hybrid DFT (HSE06) predicts that Ni substituting for Co in Ba2CoSi2O7 [P-421m] (1 in 4) has a maximum site-projected spin moment of 2.708 Bohr magnetons. r²SCAN+D3(BJ) predicts that a chlorine dopant on an oxygen site (Cl_O) (next to 1 Ta) in monoclinic Ta2VO6 [C2/m] (1-in-24 replacement) has a maximum site-projected spin moment of 2.364 Bohr magnetons. DFT (PBEsol) gives a neutral interstitial hydrogen atom (H_i) in cubic CrAsSe [P2_13] (periodic cell with 24 atoms) (remark: doubtful: the result may have an error that comes from the set-up or the analysis) a maximum site-projected spin moment of 2.850 Bohr magnetons. hybrid DFT (HSE06) gives the (100) surface of Sr2CuOsO6 [I4/m] (5.3 Å film) a maximum site-projected spin moment of 0.449 Bohr magnetons. MS0 gives a neutral arsenic vacancy defect (VAs) (site 3 of 4) in rhombohedral Ga7AlP4As4 [R3m] (periodic cell with 48 atoms) a maximum site-projected spin moment of 0.116 Bohr magnetons. DFT (r2SCAN) gives a neutral aluminum vacancy defect (VAl) (next to 5 Al, 8 Fe and 1 Ta) in tetragonal TaFe4Al3 [P4/mmm] (periodic cell with 32 atoms) (remark: doubtful) a maximum site-projected spin moment of 2.660 Bohr magnetons. OFR2 predicts that a neutral Fe-on-Ni antisite in Sr2FeNiO6 [Fm-3m] (40-atom cell) has a maximum site-projected spin moment of 2.699 Bohr magnetons. hybrid DFT (HSE06) gives the (100) surface of orthorhombic KScRu2O6 [Imm2] (slab thickness = 5.6 Å) a maximum site-projected spin moment of 1.145 Bohr magnetons. r²SCAN+D3(BJ)-ATM gives monoclinic Y2V2O7 [C2/m] a maximum site-projected spin moment of 0.829 Bohr magnetons. hybrid DFT (HSE06) gives cubic Cs2InCrI6 [Fm-3m] (remark: not the ground state) a maximum site-projected spin moment of 3.356 Bohr magnetons. BEEF-vdW gives an arsenic dopant on a tellurium site (AsTe) in cubic Cs6OTe2 [Fm-3m] (dopant: As, 25%) (remark: doubtful: differences from other cells or methods may come from unequal k-meshes, smearings or other settings) a maximum site-projected spin moment of 0.343 Bohr magnetons. DFT (PBEsol) predicts that the (110) surface of monoclinic Mg2Cr2O7 [C2/m] (slab thickness = 14.8 Å) has a maximum site-projected spin moment of 1.201 Bohr magnetons.